Calculated properties

formula & space group & case & theory & remark & result \\
\hline
CdSe & P42/mnm & +1.2% shear strain between [110] and [001] & SCAN & - & E_strained − E_unstrained -0.365 meV per atom; shear stress τ 0.134 GPa \\
hexagonal diplatinum silicide & - & - & LDA & - & calculated E_gap 0.00 eV \\
MgAl2GeO6 & R3 & - & PBEsol & - & total (electronic + ionic) dielectric constant 10.8 \\
Fe₆Sn₃Si₂Ge & Immm & - & AM05 & - & E_f -0.04 eV per atom \\
BaTiP₂ & R3̄m & at the lattice parameters of BaZrP₂ & HSE06 & - & lowest optical phonon frequency at Γ (imaginary shown as negative) 84.03 cm^-1 \\
NaGaTe₂ & I4/mcm & - & r²SCAN & - & V/N 29.1 A^3/atom \\
HfIrAu₂ & P4/mmm & - & rSCAN & - & V/N 17.1 A^3/atom \\
RbZnAs & P63/mmc & - & vdW-DF-cx & - & θ_D^el 230.3 K \\
lanthanum trialuminide & Pm3̄m & - & rSCAN & doubtful & average DOS within approximately ±0.2 eV of the Fermi level 0.428 states/eV per atom; average Fermi velocity 6.404 10⁵ m/s \\
Zn₃Zr₂TiN₆ & C2/m & - & r²SCAN & - & crystal density 6.306 g cm⁻³; a-axis length 5.435 Å; unit-cell edge length b 9.765 Å; lattice constant c 5.169 Å; cell angle beta (conventional cell) 101.4 °; average distance from the Zn site to its 6 nearest neighbors 2.328 Å \\
NbTi₂AlB & P4/mmm & at the lattice parameters of HfTi₂AlB & r²SCAN & without LO-TO splitting & ω_max(Γ) 697 cm^-1 \\
CoNi₃Mn₂ & P2/m & - & vdW-DF & not the ground state & net magnetization 1.32 μB per atom \\